Simulation summary

am-InGaZnO4, Zn atom (bonded to 4 O; 3.31 Å from the defect) at an O vacancy (charge 0; the missing O was bonded to 2 Ga and 1 Zn; nearest metals In at 2.1 Å, Zn at 2.1 Å, Ga at 2.2 Å, Ga at 2.9 Å and In at 3.2 Å) by r²SCAN (remark: not checked against measurements; a learned potential made the glass; with the core hole its sign may differ) → initial-state Zn 1s binding-energy shift (relative to its element's mean in the defect-free film) 0.10 eV, initial-state Zn 1s binding-energy shift (relative to the same atom without the defect) 0.14 eV